Simulation summary

At the r²SCAN level, zinc nitride fluoride (I4$_1$/amd) (remark: doubtful) shows a mean NN distance of 2.111 Å.